| Compound | Case | Method | Remark | Result |
|---|---|---|---|---|
| Al2SiO5 in non-crystalline form | one He atom, energetically preferred site in one glass model, centered 2.5 Å from the nearest atom of the unperturbed network, closest approach He–O at 2.65 Å | r2SCAN on r2SCAN+rVV10 geometries | not checked against measurements; a learned potential made the glass; bonds of the glass change; counted from a lower form of the glass | solution energy (from the free gas, negative if bound) 0.11 eV |
| gaseous CrOF⁻ | quintet, anion of: fluorooxochromium | ωB97X-D3(BJ) | - | Cr-O distance 1.654 Å; Cr-F distance 1.877 Å; F-Cr-O angle 137 degrees |
| F atom elimination from C2F5COF upon gas-phase electron capture to leave the CF2CF2CFO⁻ anion | parent molecule: pentafluoropropionyl fluoride | r2SCAN-D4//ωB97X-D3(BJ) | not checked against measurements | thermochemical threshold energy at 0 K 3.04 eV |
| isolated system of one neutral neon atom and one neutral phosphorus atom | best candidate found for the electronic ground state | scalar-relativistic r2SCAN | - | highest occupied orbital energy (2.4 Å apart) -6.08 eV; highest occupied orbital energy (2.6 Å apart) -6.33 eV; highest occupied orbital energy (2.8 Å apart) -6.48 eV; highest occupied orbital energy (3 Å apart) -6.57 eV |
| reduced-density amorphous InGaZnO4 (ρ = 4.75 g cm⁻³) | Zn atom (bonded to 4 O at 1.92 to 2.04 Å), non-defective cell, melt-quench realization 7 | LAK on r2SCAN geometries | such values missed their lab check; a learned potential made the glass | quadrupole coupling C_Q of ⁶⁷Zn -16.0 MHz |
| amorphous WO3 with 4.1 OH per nm² (a model of tungsten's native oxide) | reaction OH* + BuSH → SBu* + H2O (BuSH = butanethiol), 1.46 nm² cell, gas at 10 Pa | transition-state theory on optB88-vdW//r2SCAN+rVV10 | r2SCAN+rVV10 missed its lab check on sticking probabilities; an upper limit; from a constrained structure, not a true saddle; one patch of a glass that a learned potential made; with estimated vibrations | log10 of the net rate per site in s⁻¹, ignoring competing reactions (150 °C) -5.7; log10 of the net rate per site in s⁻¹, ignoring competing reactions (250 °C) -4.6; log10 of the net rate per site in s⁻¹, ignoring competing reactions (350 °C) -3.9; log10 of the net rate per site in s⁻¹, ignoring competing reactions (450 °C) -3.3 |
| GaP | interstitial H, lowest formation energy configuration for each q | DD-r2SCAN | not checked against measurements | relaxation volume (charge -1, Fermi level at the valence band top) 2.5 Å³; relaxation volume (charge -1, Fermi level at the conduction band bottom) 5.3 Å³; slope of the formation energy with tensile biaxial strain in the (001) plane (charge -1, Fermi level at the valence band top) -16 meV/%; slope of the formation energy with tensile strain under uniaxial stress along [110] (charge -1, Fermi level at the valence band top, minimum over orientations) -15 meV/%; slope of the formation energy with tensile strain under uniaxial stress along [110] (charge -1, Fermi level at the valence band top, maximum over orientations) 0 meV/% |
| bare Ru(0001) slab | (cyclopentadienyl)tris(dimethylamido)hafnium adsorbed on a full inhibitor layer of diethyl sulfide (bound by Et2S → C2H5S* + C2H5*; 2.5 per nm²), A = 1.57 nm², P = 10 Pa | transition-state theory on r2SCAN+rVV10 | not checked against measurements; with estimated vibrations | log10 of the equilibrium fractional coverage by the intact molecule, ignoring reactions (250 °C) -7.5 |